The reaction PH3(g) → PH2* + H* (dissociative adsorption) at the two atoms of one dimer (bare Si and bare Si) on clean Si0.25Ge0.75(001)-2×1, strained to the lattice of Si (−3.0%) (2.36 nm² cell) was studied in r2SCAN+rVV10 (remark: one random arrangement of the alloy), where its P-Si bond length of the newly formed bond in the product equals 2.27 Å and its H-Si bond length of the newly formed bond in the product equals 1.49 Å.

Within PBE0-D3(BJ)//ωB97X-D3(BJ), the gas-phase reaction e + PtS2 → PtS + S⁺ + 2e (remark: not checked against measurements) is found to have a 0 K thermochemical threshold energy of 13.86 eV.

The reaction Mo(PhEt)2 → C16H19Mo* + H* (by C-H scission, on the surface's metal atoms; Mo(PhEt)2 = bis(ethylbenzene)molybdenum) at a full inhibitor layer of aniline (bound by aniline → C6H6N* + ½ H2; 4.5 per nm²) on bare TiN(100) slab (1.78 nm² cell, gas at 10 Pa) was studied in transition-state theory on rev-vdW-DF2//r2SCAN+rVV10 (remark: not checked against measurements; a structure isn't fully relaxed; from a constrained structure, not a true saddle; with estimated vibrations), where its Ea(from adsorbed state, 250 °C) in the Arrhenius rate law equals 4.42 eV, its log10(k/s⁻¹) from the adsorbed state at 250 °C equals -29.8 and its log10 of the fraction of impinging molecules that react at 250 °C equals -43.2.

Within ωB97M-V//PBE0-D3(BJ), the gas-phase reaction PtBr2 → PtBr + Br (remark: not checked against measurements; spin-orbit coupling is treated only roughly; the program warned about an electronic state) is found to have a bond dissociation enthalpy, ΔH_298 of 264.6 kJ mol⁻¹, a ΔrG (298 K, 1 bar) of 223 kJ mol⁻¹, a ΔrG (500 K, 1 bar) of 194 kJ mol⁻¹ and a ΔrG (700 K, 1 bar) of 164 kJ mol⁻¹.

C2H4* ⟶ CH2CH* + H* at the Si-terminated (011) facet of PtSi (lattice constants b < a < c) was studied in rev-vdW-DF2, where its breaking C-H bond distance at the TS equals 1.82 Å, its imaginary frequency of the transition state (magnitude, rigid slab) equals 631 cm^-1, its net Bader charge of the adsorbate at the transition state equals -1.17 e and its ZPE(TS) − ZPE(reactant state) equals -0.15 eV.

A Ga atom (bonded to 5 O at 1.86 to 1.98 Å) in amorphous Ga2O3 (defect-free, quenched sample 3) was studied in r2SCAN with semicore states (remark: such values missed their lab check; a learned potential made the glass), where its nuclear quadrupole coupling constant C_Q of ⁷¹Ga equals 11.1 MHz.

Within scalar-relativistic r2SCAN, an isolated pair of neutral O and As atoms (lowest electronic state found, the interaction energy over the bare nuclei's repulsion) (remark: not checked against measurements) is found to have a screening function φ(0.15 Å) of 0.351, a screening function φ(0.2 Å) of 0.268, a screening function φ(0.25 Å) of 0.213, a screening function φ(0.3 Å) of 0.172, a screening function φ(0.35 Å) of 0.136 and a screening function φ(0.4 Å) of 0.108.

The reaction N-[C3H7Cl2Si]* + HfCl4 → N-HfCl3* + [C3H7Cl2Si]Cl at a full inhibitor layer of trichloro(propyl)silane (bound by Si(nPr)Cl3 + H* → SiC3H7Cl2* + HCl; 2.6 per nm²) on amorphous Si3N4 with 4.3 NH2 and 4.3 NH per 100 Å² of surface (1.16 nm² cell, gas at 10 Pa) was studied in transition-state theory on HSE06-D3(BJ)//r2SCAN+rVV10 (remark: not checked against measurements; a higher saddle may lie on the way; its edge-sharing tetrahedra may be unusually reactive; one patch of a glass that a learned potential made; the slab has a lower form; with estimated vibrations), where its lg(r_net / s⁻¹) per site, competing pathways excluded, T = 150 °C equals -27.3, its lg(r_net / s⁻¹) per site, competing pathways excluded, T = 250 °C equals -22.5 and its lg(r_net / s⁻¹) per site, competing pathways excluded, T = 350 °C equals -19.1.

The etch step *Ti + *F → TiF(g) (the Ti is an adatom, and takes F from the terrace) on Ti(0001) with 0.8×10¹⁴ F/cm² on its terrace (1.19 nm² cell) was studied in RPBE//r2SCAN+rVV10 (remark: not checked against measurements; a higher saddle may lie on the way; its electronic state is in doubt; r2SCAN+rVV10's magnetism here may be an artefact; the open-shell product is less sure), where its effective barrier including desorption, defined as the largest rise from any state to a later state equals 3.91 eV.

Within ωB97X-D3(BJ), the transition state of the gas-phase ligand exchange SiH3N(CH3)2 + Al(C2H5)3 → SiH3CH2CH3 + Al(N(CH3)2)(C2H5)2 (singlet path) is found to have a breaking Si–N bond length of 1.97 Å, a Mayer bond order of the breaking Si–N bond of 0.61, a breaking Al–C bond length of 2.20 Å, a Mayer bond order of the breaking Al–C bond of 0.45, a r(Si–C) for the bond being formed of 2.13 Å and a Mayer bond order between the bond-forming Si and C atoms of 0.67.

Within r2SCAN + T-matrix and Boltzmann transport, As on O's site in wurtzite BeO in P63mc (charge -1, no free-carrier scattering, averaged over directions) (remark: this method missed its lab check on dopants that give free carriers; the defect's scattering is probably a little low; the change in the bonds probably reaches beyond the atoms calculated) is found to have a lattice thermal conductivity (LTC) with 1 × 10^17 defects/cm^3 at room temperature of 353 W m-1 K-1, a lattice thermal conductivity at room temperature for a defect concentration of 1 × 10¹⁸ cm⁻³ of 345 W m-1 K-1, a phonon thermal conductivity at room temperature and a defect density of 1 × 10¹⁹ cm⁻³ of 289 W m-1 K-1, a lattice contribution to the thermal conductivity at room temperature with 1 × 10²⁰ defects per cm³ of 133 W m-1 K-1 and a lattice thermal conductivity (LTC) with 1 × 10^21 defects/cm^3 at room temperature of 36.0 W m-1 K-1.

Ag-site Sb at the energy barrier top for 1/6[11-2] shear on (111) in Ag in Fm-3m, no. 225 was studied in DFT-r2SCAN, where its Bader charge of Sb at the site nearest the fault plane equals 0.02 e, its nearest-neighbour distance of Sb at the site closest to the fault plane equals 2.892 Å, its net atomic charge of Sb from Bader analysis, far from the fault equals 0.03 e, its Sb nearest-neighbour distance far from the fault plane equals 2.949 Å and its V_rel (far from the fault) equals 8.1 Å³.

dissociative electron capture by gaseous CoCl(CO)3 to form the CoCl(CO)2⁻ anion and neutral CO was studied in PBE0-D3(BJ)//ωB97X-D3(BJ) (remark: not checked against measurements; a ground state's spin is unsure), where its 0 K thermochemical threshold energy equals -0.78 eV.

the elementary step CH2CHCCH2O* + * → CHCHCCH2O* + H* on Ru(10-15) was studied in harmonic transition-state theory on rev-vdW-DF2 (remark: this method missed its lab check on barriers), where its base-10 logarithm of the forward reaction rate constant in s⁻¹ at 200 °C equals 11.7, its base-10 logarithm of the forward reaction rate constant in s⁻¹ at 300 °C equals 11.9, its base-10 logarithm of the forward reaction rate constant in s⁻¹ at 400 °C equals 12.1 and its log10 of the reverse rate coefficient in s⁻¹ per surface site at 300 °C, for unit coverages of the reacting species equals 7.5.

the gas-phase DEA reaction GaCl3(NH3) + e⁻ → GaCl2(NH3) + Cl⁻ was studied in r2SCAN-D4//ωB97X-D3(BJ) (remark: not checked against measurements), where its 0 K thermochemical threshold energy equals 0.85 eV.

An O atom (bonded to 1 In and 3 Zn at 1.97 to 2.11 Å) in a-InZnO (In:Zn = 1:3) (defect-free, quenched sample 1) was studied in LAK on r2SCAN geometries (remark: such values missed their lab check; a learned potential made the glass), where its nuclear quadrupole coupling constant C_Q of ¹⁷O equals -2.23 MHz.

The reaction HfCpCl3 → Hf(C5H5)Cl2* + Cl* (HfCpCl3 = trichloro(cyclopentadienyl)hafnium) on amorphous HfO2 with 6.7 OH/nm² (1.19 nm² cell, gas at 10 Pa) was studied in transition-state theory on HSE06-D3(BJ)//r2SCAN+rVV10 (remark: r2SCAN+rVV10 missed its lab check on sticking probabilities; one patch of a glass that a learned potential made), where its log10(k/s⁻¹) from the adsorbed state at 250 °C equals 6.1.

Within PBEsol + Landauer transport, the L12 Al3Sc(111) / 4 atomic planes of rock-salt TiN(001) / L12 Al3Sc(111) junction (listed from the bottom up, matched at 3:10:3 surface cells, strained by up to 2.3%, close-packed rows parallel, the two leads aligned) (remark: the same calculation in r2SCAN missed its lab check on sharp joins of pure metals; an idealized interface) is found to have a specific resistance (resistance × area) of 4.53 fΩ m², a mean electron reflectance of 71.2 % and a Landauer conductance per unit area of 0.1571 ×10¹⁵ S/m².

Within ωB97M(2)//PBE0-D3(BJ), the gas-phase reaction SiHMe(OEt)2 + H2O → SiHMe(OH)(OEt) + EtOH (remark: not checked against measurements) is found to have a heat of reaction at 298 K (ΔH, negative if exothermic) of 4.9 kJ mol⁻¹.

ZrO2 (polar orthorhombic Pca2₁) doped with Ca on 3.12% of the cation sublattice and charge-balanced by vacancies on 1.56% of O sites ((001) film at -3% biaxial strain, one quasi-random Zr31CaO63 cell, single domain, axis 1 the long one and 3 along the polarization as counted from fluorite) was studied in DFT-r2SCAN (remark: not checked against measurements; functionals disagree widely), where its d33,f (clamped film, out-of-plane) equals -0.60 pm/V.

Within DFT-HSE06, Ca5Pt3 in I4/mcm, no. 140 (r2SCAN structure) is found to have a ρ₀λ product along a (constant mean free path approximation) of 34.4 ×10⁻¹⁶ Ω m², a product of bulk resistivity and electron mean free path for current along c, with constant mean free path of 28.2 ×10⁻¹⁶ Ω m² and a ratio λ/⟨σ⟩ of mean free path to direction-averaged conductivity (constant λ) of 32.0 ×10⁻¹⁶ Ω m².

tetragonal (P42/nmc) ZrO2 with Nd on 18.8% of the cation sites and compensating vacancies on 4.69% of the O sites (stress-free, one quasi-random Zr26Nd6O61 cell) was studied in DFT (LDA) (remark: not checked against measurements; the tetragonal cell is distorted, and is tetragonal only on average; nearer to cubic than to tetragonal), where its short lattice constant of the pseudocubic cell equals 5.124 Å, its median of the three pseudocubic lattice parameters equals 5.131 Å and its longest pseudocubic lattice parameter equals 5.134 Å.

the H-loss step HCO* → CO* + H* on the ScSi(010) slab (Sc/Si-terminated, bulk cell edges c < a < b) was studied in harmonic transition-state theory on r2SCAN+rVV10//rev-vdW-DF2 (remark: the same calculation in rev-vdW-DF2 missed its lab check on barriers; the program warned about an electronic state), where its base-10 logarithm of the forward reaction rate constant in s⁻¹ at 200 °C equals 6.8, its base-10 logarithm of the forward reaction rate constant in s⁻¹ at 300 °C equals 8.0, its base-10 logarithm of the forward reaction rate constant in s⁻¹ at 400 °C equals 8.8 and its log10 of the reverse rate coefficient in s⁻¹ per surface site at 300 °C, for unit coverages of the reacting species equals 7.3.

Within PBEsol + defect scattering theory, Ti substituting for Cu in CuAl in C2/m, no. 12 (the 2a Cu site, cell with β = 125°) (remark: not checked against measurements) is found to have an isotropic average of the dilute-limit defect resistivity per at.% of 29.9 μΩ cm per at.%.